DFT results

Compound & Symmetry & Case & Theory & Remark & Result \\
\hline
PtNiCuAl$_{3}$ & P4mm & - & GGA-PBEsol & - & calculated band gap E$_{g}$ 0.00 eV \\
LuNbN$_{2}$ & P6$_{3}$/mmc & - & PET-MAD-S 1.6 (machine-learned potential) & - & bulk modulus 214 GPa \\
HgSnSe2 & P4/mmm & - & SevenNet-l3i5 (machine-learned potential) & - & bulk modulus 50 GPa \\
Rb$_{5}$AuO$_{2}$Te & P4/mmm & - & r²SCAN & - & CBM effective mass 0.94 mₑ \\
Si$_{2}$CGe & I$\bar{4}$2d & under biaxial strain of -2.25% in the (001) plane & GGA-PBEsol & - & calculated smallest direct gap 0.534 eV \\
Hf$_{2}$Ru & P$\bar{3}$m1 & - & r²SCAN & - & volume per atom 18.3 Å3/atom \\
AgCuAl2 & Cmme & - & LDA & - & mean density of states in a window of roughly ±0.2 eV centred on E$_{F}$ 0.301 states/eV per atom \\
Sc$_{4}$S$_{3}$O$_{3}$ & C2 & - & LDA & - & calculated band gap E$_{g}$ 1.94 eV \\
cubic BN & - & +2% [001] uniaxial strain, lateral dimensions fixed & LDA & - & E(ε) − E(0) 5.800 meV per atom; uniaxial stress (+ tensile, − compressive) 16.04 GPa \\
LiKMoSe$_{4}$ & I$\bar{4}$ & - & GGA-PBEsol & - & lowest q = 0 optical phonon frequency ν$_{opt}$ (minus sign if imaginary) -28.16 cm-1; mean high-frequency relative permittivity 4.221; directionally averaged long-wavelength refractive index 2.054 \\
HfMoPt$_{4}$ & Pmmm & - & PET-OMat-S (machine-learned potential) & - & volume per atom 16.2 Å3/atom \\
HfPt$_{2}$Ga & P6$_{3}$/mmc & (11$\bar{2}$0) plane strained biaxially by +1.5%, remaining dimensions unchanged & HISS & - & mean density of states in a window of roughly ±0.2 eV centred on E$_{F}$ 0.268 states/eV per atom; E(ε) − E(0) 10.73 meV per atom; average of the two in-plane principal stresses (tension taken as positive) 6.560 GPa \\
InGa$_{6}$As$_{7}$ & R3m & - & r²SCAN & - & reciprocal of the direction-averaged inverse hole effective mass 0.149 mₑ \\
ScInS$_{2}$ & R$\bar{3}$m & under biaxial strain of -1% in the (0001) plane & r²SCAN & - & calculated band gap E$_{g}$ 0.58 eV \\
Si$_{5}$CGe$_{4}$ & R3m & under uniaxial strain of -3% in the [0001] direction & HSE & - & volume per atom 18.7 Å3/atom \\
BaLa2Se3 & P-3m1 & - & r²SCAN & - & lowest q = 0 optical phonon frequency ν$_{opt}$ (minus sign if imaginary) 73.02 cm-1 \\
ZrRuFeSi & F$\bar{4}$3m & - & r²SCAN & - & density ρ 8.274 g cm⁻³; mean distance to the closest neighbouring atom 2.621 angstrom; lattice parameter along the a axis 6.053 angstrom; average distance from the Si site to its 8 nearest neighbors 2.621 angstrom \\
Ru$_{2}$AlSi & Fm$\bar{3}$m & - & r²SCAN & - & lowest q = 0 optical phonon frequency ν$_{opt}$ (minus sign if imaginary) 208.0 cm-1 \\
La$_{2}$MnSn & R3m & - & HSE & not the ground state & enthalpy of formation -0.32 eV/atom \\
TiRu$_{2}$IrAl$_{2}$ & Cmmm & - & PET-OMAD-S (machine-learned potential) & - & bulk modulus 214 GPa \\
Sr2AuAs & R-3m & - & r²SCAN & - & density ρ 5.706 g cm⁻³; mean distance to the closest neighbouring atom 3.147 angstrom; lattice parameter along the a axis 4.631 angstrom; lattice constant c 21.02 angstrom; shortest Au nearest-neighbor distance 3.308 angstrom \\
Ca$_{2}$SrBr$_{6}$ & P$\bar{6}$2m & - & GGA-PBEsol & doubtful & reciprocal of the direction-averaged inverse hole effective mass 0.805 mₑ \\
CdPtNiPb & F$\bar{4}$3m & - & HSE & - & volume per atom 17.5 Å3/atom \\
HfZrO4 & Cmmm & at 9 GPa & GGA-PBEsol & without LO-TO splitting & maximum zone-center phonon frequency (no LO-TO splitting) 830 cm-1 \\